{"compound": "Ag6SbF12", "space_group": "R-3", "system": "(01-12) facet", "method": "r2SCAN", "vacuum work function [eV]": 6.34}
{"compound": "C15 CaAl2", "space_group": "Fd-3m", "system": "(110) surface", "method": "r2SCAN", "vacuum work function [eV]": 3.80}
{"compound": "ThCo2Ni3", "space_group": "Cmmm", "system": "(201) surface", "method": "r2SCAN", "vacuum work function [eV]": 3.98}
{"compound": "SrIr4B4", "space_group": "P4_2/n", "system": "(110) facet", "method": "r2SCAN", "vacuum work function [eV]": 2.59}